Crystal & System & Theory & Remark & Effective piezoelectric coefficient d33,f of a clamped film along the film normal [pm/V] \\
\hline
wurtzite-type AlN with calcium substituted on 8.33% and zirconium on 8.33% of the cation sites & (0001) film at -2% biaxial strain, one quasi-random Al40Ca4Zr4N48 cell, single domain & r2SCAN & the same calculation in r2SCAN+rVV10 missed its lab check & 3.66 \\
Hf0.5Zr0.5O2 (polar orthorhombic Pca2₁) doped with Lu on 6.25% of the cation sublattice and charge-balanced by vacancies on 1.56% of O sites & (111) film at 0% biaxial strain, one quasi-random Hf15Zr15Lu2O63 cell, single domain, axis 1 the long one and 3 along the polarization as counted from fluorite & r²SCAN+rVV10 & not checked against measurements & -1.73 \\
polar Pca2₁ phase of ZrO2 with 6.25 cat.% Al and 6.25 cat.% Ta & (001) film at 0% biaxial strain, one quasi-random Zr28Al2Ta2O64 cell, single domain, axis 1 the long one and 3 along the polarization as counted from fluorite & r2SCAN & not checked against measurements & -4.68 \\
HfO2 (polar orthorhombic Pca2₁) doped with Ca on 3.12% of the cation sublattice and charge-balanced by vacancies on 1.56% of O sites & (111) film at 0% biaxial strain, one quasi-random Hf31CaO63 cell, single domain, axis 1 the long one and 3 along the polarization as counted from fluorite & r2SCAN & not checked against measurements & -2.14 \\